Simulation summary

compound	space group	case	theory	remark	result	expt.
NiO	Fm-3m	-1.2% biaxial strain in the (001) plane	WC	not the ground state; doubtful	average DOS within approximately ±0.2 eV of the Fermi level 0.631 states/eV per atom; average Fermi velocity 3.093 10⁵ m/s; largest on-site spin moment 1.375 μ_B	unstrained NiO (rock salt, Fm-3m): ordered moment 2 μB (for Ni)
GaSb	-	sheet	r²SCAN	doubtful	average DOS within approximately ±0.2 eV of the Fermi level 0.071 states/eV per atom	-
NiCuAl6	P-6m2	-	PBE	-	average DOS within approximately ±0.2 eV of the Fermi level 0.501 states/eV per atom	-
ordered Hf0.5Zr0.25Ti0.25Si	Pm, #6	-0.8% biaxial strain parallel to (010)	r²SCAN	-	average DOS within approximately ±0.2 eV of the Fermi level 0.224 states/eV per atom; strain energy E_s 1.997 meV atom⁻¹; average in-plane stress (tensile positive) -2.453 GPa	-
indium beryllium arsenide (InBeAs)	P6_3/mmc, #194	constrained to the LiBeAs lattice	PBE	-	average DOS within approximately ±0.2 eV of the Fermi level 0.359 states/eV per atom	-
lithium gallium telluride (LiGaTe2)	R-3m, #166	-	PBEsol	-	average DOS within approximately ±0.2 eV of the Fermi level 0.374 states/eV per atom; average Fermi velocity 4.703 10⁵ m/s	-
NiAs-type BiPt	-	-	WC	-	average DOS within approximately ±0.2 eV of the Fermi level 0.484 states/eV per atom; average Fermi velocity 8.678 10⁵ m/s	-
LiPtGa2 intermetallic	Fm-3m, #225	-	PW91	-	average DOS within approximately ±0.2 eV of the Fermi level 0.231 states/eV per atom; average Fermi velocity 10.71 10⁵ m/s	-